Simulation summary

SnAgAuBaGe in C2, #5 by HSEsol => mean density of states in a window of roughly ±0.2 eV centred on E_F 0.293 states/eV per atom
AuSn2 in Pnnm, +3% biaxial strain in the (010) plane by DFT-r2SCAN => mean density of states in a window of roughly ±0.2 eV centred on E_F 0.459 states/eV per atom, E_strain 6.758 meV/atom, direction-averaged in-plane stress σ_ip (positive for tension) 0.654 GPa
La2TiNbGe2 in P-4m2 by DFT-HSE06 => mean density of states in a window of roughly ±0.2 eV centred on E_F 0.562 states/eV per atom
Zn3Ga in R-3m by DFT-r2SCAN => mean density of states in a window of roughly ±0.2 eV centred on E_F 0.257 states/eV per atom, average electron speed at the Fermi level 11.81 10⁵ m/s, unscreened plasma energy averaged over polarisation directions 10.52 eV, in-plane Drude plasma frequency 11.39 eV, Drude ħω_p (c-axis component) 8.518 eV, direction-averaged ρλ 7.047 10⁻¹⁶ Ω m²
aluminum indium selenide (Al3InSe4) in Pm-3m, #221, uniaxial strain ε = +0.8% along [110] by DFT-HSE06 (remark: doubtful) => mean density of states in a window of roughly ±0.2 eV centred on E_F 0.350 states/eV per atom
Sr-Au compound SrAu3 in R-3m, #166, constrained to the SrZn3 lattice by BEEF-vdW => mean density of states in a window of roughly ±0.2 eV centred on E_F 0.225 states/eV per atom, average electron speed at the Fermi level 8.063 10⁵ m/s
molybdenum vanadium ruthenium carbide (MoVRuC) in P-3m1, #164 by optB88-vdW => mean density of states in a window of roughly ±0.2 eV centred on E_F 0.737 states/eV per atom
Sn3S3Se2Te in P3m1, #156 by r²SCAN+rVV10 => mean density of states in a window of roughly ±0.2 eV centred on E_F 0.149 states/eV per atom
NbVCN in R-3m, #166 by MGGAC => mean density of states in a window of roughly ±0.2 eV centred on E_F 0.416 states/eV per atom
Hf-Nb-Mo compound HfNbMo2 in Pm, #6, constrained to the TiNbMo2 lattice by vdW-DF-cx => mean density of states in a window of roughly ±0.2 eV centred on E_F 0.923 states/eV per atom, average electron speed at the Fermi level 4.704 10⁵ m/s
CoNiAg4 in P4/mmm by DFT-r2SCAN => mean density of states in a window of roughly ±0.2 eV centred on E_F 0.604 states/eV per atom, spin polarization near the Fermi level -44.22 %, maximum atom-resolved spin moment 2.099 μB
Re-Ga compound Re5Ga in Cmmm, #65, constrained to the Mn5Ga lattice by DFT-r2SCAN => mean density of states in a window of roughly ±0.2 eV centred on E_F 0.548 states/eV per atom